Formula, System, Method, Shortest Zn-O bond length between adsorbate and surface [angstrom], "O-H(surf)···O hydrogen bond length (shortest, H···O) [angstrom]", Largest Zn-O bond length change upon adsorption [angstrom], Largest C-H bond length change upon adsorption [angstrom]
adsorption of Zn(acac)2 on hydroxylated α-Al2O3(0001) carrying 15.3 bridging OH per nm², "coverage 0.73 per nm², intact", r2SCAN+rVV10, 2.05, 1.87, 0.095, 0.010